DFT results

When Pt8Cu3AgGa4 [Immm] is calculated with DFT (PBEsol), the formation energy is -0.45 eV/atom.
When Sr4PBr5 [C2/m] is calculated with MACE-MPA-0+D3(BJ) (machine-learned potential), the formation energy is -2.15 eV/atom.